Simulation summary

PBE gives NbTiSr2O6 (I4/m, tetragonal) an E_f of -3.02 eV per atom.